Computed values

| Compound | Space group | Case | Theory | Remark | Ionization potential [eV] |
|---|---|---|---|---|---|
| Pb2SnS2Te | P-3m1 | (11-20) slab, film 8.5 angstroms in thickness | HSEsol | - | 4.87 |
| CuPt-ordered In2PAs | R3m | (11-20) surface, 8.5 Å film | HSE06@PBE | - | 5.39 |
| ordered WSe1.5Te0.5 | - | sulfur substituting for selenium (S_Se) (site 1 of 3) in a sheet, with 8.33% sulfur | rSCAN | doubtful | 5.37 |
| HfSi2C3 | Imm2 | (100) surface, 6.4 Å film | HLE16 | - | 5.17 |
| SrNiTeO6 | P312 | (11-20) slab, film 7.5 angstroms in thickness | DFT-HSE06 | doubtful: the cells may be in different spin or electronic states, so their differences needn't come from the stated change | 7.39 |
| Pb3S2Se | C2/c | (010) slab, film 19.0 angstroms in thickness | DFT (LDA) | - | 4.43 |
| β-tellurium(VI) oxide | - | (10-10) slab, film 7.2 angstroms in thickness | r²SCAN+D4 | - | 8.52 |
| YGaSe2 | R-3m | (11-20) slab, film 8.1 angstroms in thickness | DFT-PBEsol | - | 4.01 |